crystal & case & functional & remark & result \\
\hline
P63/mmc YCuO2(10-10) on Fdd2 Au2O3(100) & - & r2SCAN+rVV10 with HSE06 band edges & - & band offset VBM(YCuO₂) − VBM(Au₂O₃) 0.70 eV; band offset CBM(YCuO₂) − CBM(Au₂O₃) 2.13 eV \\
nickel monosilicide deposited on aluminum nitride (0001) & - & r²SCAN & - & interface energy 2.19 J m⁻² \\
film of hexagonal indium nitride (10-10) on tetragonal niobium dioxide (100) & - & r2SCAN+rVV10 & - & interfacial work of separation 1.82 J m⁻²; minimum interfacial distance 1.91 Å; interface dipole 0.63 eV \\
film of monoclinic tantalum diarsenide (100) on rhombohedral strontium uranate (01-12) & - & r2SCAN+rVV10 with HSE06 band edges & this method failed a lab check: a barrier's change between two metals on one substrate & n-type barrier height 0.53 eV; p-type barrier height 2.83 eV \\
iridium(001)/rutile-type titanium dioxide (100) & - & r2SCAN+rVV10 & - & interface distance d_int 1.57 Å \\
P-62m TaN(11-20) on R-3m MgCN2(11-20) & - & r2SCAN+rVV10 with HSE06 band edges & this method failed a lab check: a barrier's change between two metals on one substrate & n-type barrier height 4.03 eV; p-type barrier height 0.99 eV \\
film of cubic ZrIr₃(110) on orthorhombic cadmium diphosphide (100) & - & r2SCAN+rVV10 with HSE06 band edges & this method failed a lab check: a barrier's change between two metals on one substrate & n-type barrier height 0.93 eV; p-type barrier height 1.19 eV \\
a-Y₀.₇Hf₀.₃O₁.₆₅/InGaAs₂ gate stack & - & dielectric-dependent PBE0 & a learned potential made the glass; this method failed its lab check & calculated energy gap of the insulator 5.892 eV \\
film of orthorhombic tungsten ditelluride (001) on tetragonal lead tetrafluoride (001) & - & r2SCAN+rVV10 & this method failed a lab check: work of separation & interfacial work of separation 0.55 J m⁻² \\
Ru₂Si deposited on indium arsenide (110) & - & r²SCAN & - & interface energy 1.12 J m⁻² \\
SrHf0.25Ge0.75O3/SrGeO3 on SrHf0.25Ge0.75O3(001) & - & a dielectric-dependent hybrid with spin–orbit coupling & - & band offset VBM(SrHf₀.₂₅Ge₀.₇₅O₃) − VBM(SrGeO₃) -0.183 eV; calculated energy gap of SrHf₀.₂₅Ge₀.₇₅O₃ 4.681 eV; calculated energy gap of SrGeO₃ 2.303 eV \\
copper(001)/zirconium nitride (001) & - & r2SCAN+rVV10 & - & interfacial work of separation 2.37 J m⁻²; min(W_sep, 2γ_metal) 2.37 J m⁻²; wetting angle 80 degrees; interface distance d_int 2.34 Å \\
Co₃Ga electrode on a-Al₂O₃ & - & r²SCAN & a learned potential made the glass & work function Φ of the detached electrode 4.341 eV; unrelaxed work of separation 1.003 J m⁻² \\
tetragonal CdZnTe₂(112) [zincblende (110)]/cubic indium arsenide (110) heterojunction, fit 2 & - & HSE & not checked against measurements & band offset VBM(CdZnTe₂) − VBM(InAs) -0.09 eV; band offset CBM(CdZnTe₂) − CBM(InAs) 1.15 eV \\
tetragonal strontium hydride bromide (001)/cubic aluminum phosphide (110) heterojunction & - & r2SCAN+rVV10 with HSE06 band edges & - & band offset VBM(SrHBr) − VBM(AlP) -0.73 eV; band offset CBM(SrHBr) − CBM(AlP) 1.78 eV \\
Si₀.₀₃₁₂₅Ge₀.₉₆₈₇₅–Si₀.₄₃₇₅Ge₀.₄₆₈₇₅Sn₀.₀₉₃₇₅ heterointerface, coherently strained to (110)-oriented Ge & - & HSE06 with spin–orbit coupling & - & band offset CBM(Si₀.₄₃₇₅Ge₀.₄₆₈₇₅Sn₀.₀₉₃₇₅) − CBM(Si₀.₀₃₁₂₅Ge₀.₉₆₈₇₅) -0.068 eV; band offset VBM(Si₀.₀₃₁₂₅Ge₀.₉₆₈₇₅) − VBM(Si₀.₄₃₇₅Ge₀.₄₆₈₇₅Sn₀.₀₉₃₇₅) 0.212 eV; calculated energy gap of Si₀.₀₃₁₂₅Ge₀.₉₆₈₇₅ 0.724 eV; calculated energy gap of Si₀.₄₃₇₅Ge₀.₄₆₈₇₅Sn₀.₀₉₃₇₅ 0.868 eV \\
scandium monosilicide deposited on cadmium sulfide (000-1) & - & r2SCAN with HSE06 band edges & this method failed a lab check: a barrier's change between two contacts on one III–V crystal; this method failed a lab check: a barrier's change between two nitrides or other such compounds on Si or Ge & n-type barrier height 0.04 eV; p-type barrier height 2.13 eV \\
lead(111)/scandium disilicate (110) & - & r2SCAN+rVV10 & this method failed a lab check: a work of adhesion's change between two substrates & interfacial work of separation 0.36 J m⁻²; min(W_sep, 2γ_metal) 0.36 J m⁻²; wetting angle 103 degrees \\
Zr₂Rh deposited on InGaAs₂(110) & - & r2SCAN with HSE06 band edges & this method failed its lab check & n-type barrier height -0.26 eV; p-type barrier height 0.78 eV \\
In₀.₅₆₂₅Ga₀.₄₃₇₅P₀.₅Sb₀.₅–GaP₀.₁₂₅Sb₀.₈₇₅ heterointerface, coherently strained to (001)-oriented InAs & - & HSE06 with spin–orbit coupling & - & band offset CBM(GaP₀.₁₂₅Sb₀.₈₇₅) − CBM(In₀.₅₆₂₅Ga₀.₄₃₇₅P₀.₅Sb₀.₅) 0.181 eV; band offset VBM(In₀.₅₆₂₅Ga₀.₄₃₇₅P₀.₅Sb₀.₅) − VBM(GaP₀.₁₂₅Sb₀.₈₇₅) -0.312 eV; calculated energy gap of In₀.₅₆₂₅Ga₀.₄₃₇₅P₀.₅Sb₀.₅ 0.674 eV; calculated energy gap of GaP₀.₁₂₅Sb₀.₈₇₅ 0.543 eV \\
B_Ge at the NiGe(001)/Ge(001) interface & 1.03·10¹⁴ at./cm² & HSE & another sort of site lies lower; the contact is strongly strained; an idealized interface; the same calculation in r2SCAN failed its lab check & energy difference ΔE for Ge-site substitution in bulk-like Ge, measured from the main interface site 0.46 eV; energy for Ge-site substitution in the third atomic layer of Ge with respect to the main interfacial site 0.12 eV; ΔE (main interface site → interfacial interstitial site) -0.28 eV; relative energy (Ge site in the 2nd atomic layer of NiGe vs. main interface site) 0.00 eV; relative energy (Ge site in bulk-like NiGe vs. main interface site) 0.96 eV \\
film of CrSi2-type tantalum digermanide (10-10) on trigonal zirconium ditelluride (0001) & - & r2SCAN+rVV10 & - & interfacial work of separation 1.07 J m⁻²; minimum interfacial distance 2.75 Å; work function of TaGe₂ minus that of ZrTe₂ -1.00 eV \\
R-3m KHoS2(10-14) on Fm-3m PbSe(110) & - & r2SCAN+rVV10 with HSE06 band edges & 4f levels left out & band offset VBM(KHoS₂) − VBM(PbSe) -1.27 eV \\
film of MgCu2-type ZrW₂(100) on cubic magnesium selenide (100) & - & r2SCAN+rVV10 & - & minimum interfacial distance 2.69 Å; interface dipole 0.84 eV \\